Calculations on the reaction O-SiHMe(OEt)* + O3 → O-SiMe(OEt)(OOOH)* (oxidant's insertion; following O-H* + SiHMe(OEt)2 → O-SiHMe(OEt)* + EtOH; the grafted Si is bonded to one O of the surface) on SiO<sub>2</sub>(101) surface (α-cristobalite) bearing 4.9 OH/nm² as single silanols (1.63 nm² cell) with r2SCAN+rVV10 yield a Bader charge of the reacting Si atom at the transition state of 3.05 e and a Bader charge of the reacting H atom at the transition state of -0.38 e.